DFT results

- ScZr2TiCo2 (space group Ibam): r²SCAN colour CIELAB (L*) 78, colour CIELAB (a*) 1, colour CIELAB (b*) 1, colour CIELAB (C*) 1
- SrPd2As2 (space group P4/nmm): r²SCAN colour CIELAB (L*) 79, colour CIELAB (a*) -2, colour CIELAB (b*) 30, colour CIELAB (C*) 30
- Hf4ZrRu5 (space group P4/mmm): r²SCAN colour CIELAB (L*) 76, colour CIELAB (a*) 1, colour CIELAB (b*) 4, colour CIELAB (C*) 4
- Ce3Ni2Sn7 (space group Cmmm): r²SCAN colour CIELAB (L*) 79, colour CIELAB (a*) 0.00, colour CIELAB (b*) 4, colour CIELAB (C*) 4